Calculated properties

Q: What does r²SCAN give for tetragonal CaZn2GaAl (space group I-4m2, tetragonal)?
A: The electrons per atom (filled shells, Zn 3d) is 9.9, the band centre from the Fermi level (filled shells, Zn 3d) is -7.57 eV, the electrons per atom (filled shells, Ga 4s) is 1.3, the band centre from the Fermi level (filled shells, Ga 4s) is -6.35 eV, the electrons per atom (filled shells, Ga 4p) is 3.0 and the band centre from the Fermi level (filled shells, Ga 4p) is -3.02 eV.

Q: What does r²SCAN give for CaRhIr2Al4 (space group R-3m)?
A: The electrons per atom (filled shells, Rh 4d) is 8.5, the band centre from the Fermi level (filled shells, Rh 4d) is -3.63 eV, the electrons per atom (filled shells, Ir 5d) is 8.3, the band centre from the Fermi level (filled shells, Ir 5d) is -3.23 eV, the electrons per atom (filled shells, Al 3p) is 2.2 and the band centre from the Fermi level (filled shells, Al 3p) is -3.97 eV.

Task: estimate the r²SCAN result for orthorhombic Sm3GaO6 (space group Cmc21, orthorhombic).
Answer: electrons per atom (filled shells, O 2p) 4.9 and band centre from the valence band top (filled shells, O 2p) -1.61 eV

Q: What does r²SCAN give for Y8C3OSe4 (space group R-3m)?
A: The electrons per atom (filled shells, Y 4d) is 1.8, the band centre from the Fermi level (filled shells, Y 4d) is -3.27 eV, the electrons per atom (filled shells, C 2p) is 3.4, the band centre from the Fermi level (filled shells, C 2p) is -2.20 eV, the electrons per atom (filled shells, O 2p) is 5.0 and the band centre from the Fermi level (filled shells, O 2p) is -5.59 eV.

Q: What does r²SCAN give for rhombohedral Mn3Co3Si2 (space group R3m, rhombohedral)?
A: The electrons per atom (filled shells, Mn 3d) is 5.8, the band centre from the Fermi level (filled shells, Mn 3d) is -2.87 eV, the electrons per atom (filled shells, Co 3d) is 7.9, the band centre from the Fermi level (filled shells, Co 3d) is -2.58 eV, the electrons per atom (filled shells, Si 3p) is 3.3 and the band centre from the Fermi level (filled shells, Si 3p) is -4.88 eV.

Q: What does r²SCAN give for Ta3Nb4Mo4 (space group C2/m)?
A: The electrons per atom (filled shells, Ta 5d) is 3.9, the band centre from the Fermi level (filled shells, Ta 5d) is -1.91 eV, the electrons per atom (filled shells, Nb 4d) is 4.2, the band centre from the Fermi level (filled shells, Nb 4d) is -1.93 eV, the electrons per atom (filled shells, Mo 4d) is 5.2 and the band centre from the Fermi level (filled shells, Mo 4d) is -2.08 eV.

Q: What does r²SCAN+rVV10 give for monoclinic AgTe4Se7 (space group Cm, monoclinic)?
A: The electrons per atom (filled shells, Se 4p) is 4.4 and the band centre from the Fermi level (filled shells, Se 4p) is -3.28 eV.

Task: estimate the r²SCAN+U result for Tl2InVF6 (space group P-1).
Answer: electrons per atom (filled shells, Tl 6s) 1.8, band centre from the valence band top (filled shells, Tl 6s) -3.99 eV, electrons per atom (filled shells, Tl 6p) 0.5, band centre from the valence band top (filled shells, Tl 6p) -4.46 eV, electrons per atom (filled shells, In 5s) 1.7 and band centre from the valence band top (filled shells, In 5s) -2.00 eV

Q: What does r²SCAN give for LaCo2Al5 (space group Immm)?
A: The electrons per atom (filled shells, La 5d) is 2.2, the band centre from the Fermi level (filled shells, La 5d) is -2.22 eV, the electrons per atom (filled shells, La 4f) is 0.2, the band centre from the Fermi level (filled shells, La 4f) is -1.34 eV, the electrons per atom (filled shells, Co 3d) is 8.1 and the band centre from the Fermi level (filled shells, Co 3d) is -1.55 eV.

Task: estimate the r²SCAN result for cubic Mn2RhGe (space group F-43m, cubic).
Answer: electrons per atom (filled shells, Mn 3d) 5.6, band centre from the Fermi level (filled shells, Mn 3d) -3.33 eV, electrons per atom (filled shells, Rh 4d) 8.5, band centre from the Fermi level (filled shells, Rh 4d) -2.99 eV, electrons per atom (filled shells, Ge 4s) 1.5 and band centre from the Fermi level (filled shells, Ge 4s) -9.89 eV

Task: estimate the r²SCAN result for cubic Au2ZrAl (space group Fm-3m, cubic).
Answer: electrons per atom (filled shells, Au 5d) 9.5, band centre from the Fermi level (filled shells, Au 5d) -5.70 eV, electrons per atom (filled shells, Zr 4d) 3.2, band centre from the Fermi level (filled shells, Zr 4d) -3.29 eV, electrons per atom (filled shells, Al 3p) 2.6 and band centre from the Fermi level (filled shells, Al 3p) -3.92 eV

Task: estimate the r²SCAN result for hexagonal Mg3Ru3Ga2B (space group P-62m, hexagonal).
Answer: electrons per atom (filled shells, Ru 4d) 7.6, band centre from the Fermi level (filled shells, Ru 4d) -1.90 eV, electrons per atom (filled shells, Ga 4s) 1.4, band centre from the Fermi level (filled shells, Ga 4s) -6.75 eV, electrons per atom (filled shells, Ga 4p) 2.7 and band centre from the Fermi level (filled shells, Ga 4p) -3.05 eV